Calculated properties

[r²SCAN] substitutional In on the Ni site in amorphous Ni50Ta50, arithmetic mean over sites (remark: not checked against measurements; a learned potential made the glass; only 2 sites gave a value; sites were chosen for an easy hop of the host's atom): binding energy to a neighbouring Ni vacancy (positive if they attract) = 0.27 eV
[PBEsol on r2SCAN geometries] W on Ni's site in amorphous Ni50Zr50, mean over sites (remark: not checked against measurements; a learned potential made the glass; only 1 site gave a value; sites were chosen for an easy hop of the host's atom): binding energy to a neighbouring Ni vacancy (positive if they attract) = -0.22 eV, barrier to hop into a neighbouring Ni vacancy = 0.61 eV
[RPBE on r2SCAN geometries] Ag on Ni's site in amorphous Ni55W45, mean over sites (remark: not checked against measurements; a learned potential made the glass; only 1 site gave a value; sites were chosen for an easy hop of the host's atom): binding energy to a neighbouring Ni vacancy (positive if they attract) = -0.25 eV
[PBEsol on r2SCAN geometries] Ta on Ni's site in amorphous Ni50Zr50, mean over sites (remark: not checked against measurements; a learned potential made the glass; only 1 site gave a value; sites were chosen for an easy hop of the host's atom): binding energy to a neighbouring Ni vacancy (positive if they attract) = -0.20 eV, barrier to hop into a neighbouring Ni vacancy = 0.32 eV